Task: estimate the GGA-PBEsol result for CaCu5-type YCu<sub>5</sub> [P6/mmm, No. 191].
Answer: resistivity times mean free path, ρλ (along c) 6.261 10⁻¹⁶ Ω m²

Task: estimate the GGA-PBEsol result for Pd<sub>2</sub>In<sub>3</sub> [P-3m1, No. 164].
Answer: resistivity times mean free path, ρλ (along c) 19.02 10⁻¹⁶ Ω m²

Q: What does GGA-PBEsol give for C15 Laves phase TaV<sub>2</sub> (under biaxial strain of +2% in the (001) plane)?
A: The resistivity times mean free path, ρλ (along c) is 8.282 10⁻¹⁶ Ω m², the energy relative to the unstrained cell is 7.386 meV/atom and the mean in-plane stress, positive in tension is 4.261 GPa.

Task: estimate the GGA-PBEsol result for CaCu<sub>5</sub> [P6/mmm, No. 191].
Answer: resistivity times mean free path, ρλ (along c) 6.701 10⁻¹⁶ Ω m²

Task: estimate the GGA-PBEsol result for AlB2-type ZrB2 [P6/mmm].
Answer: resistivity times mean free path, ρλ (along c) 24.35 10⁻¹⁶ Ω m²

Task: estimate the GGA-PBEsol result for SrCd<sub>4</sub> [I4/mmm, No. 139].
Answer: resistivity times mean free path, ρλ (along c) 12.66 10⁻¹⁶ Ω m²

Task: estimate the r²SCAN result for Zr<sub>2</sub>NbCN<sub>2</sub> [I4mm, No. 107].
Answer: resistivity times mean free path, ρλ (along c) 23.54 10⁻¹⁶ Ω m²

Q: What does GGA-PBEsol give for CaPd<sub>5</sub> [P6/mmm, No. 191]?
A: The resistivity times mean free path, ρλ (along c) is 6.349 10⁻¹⁶ Ω m².